First-principles data

- amorphous InGaZnO4, O atom (bonded to 1 In, 2 Ga and 1 Zn; 4.00 Å from the defect) at interstitial H (charge +1; as a hydroxyl; nearest metals Zn at 2.4 Å, Zn at 2.5 Å, Zn at 2.5 Å, In at 2.7 Å and Ga at 2.9 Å): HSE06 on r²SCAN geometries (remark: such values missed their lab check; a learned potential made the glass) electric quadrupole coupling constant C_Q of the O-17 nucleus 3.32 MHz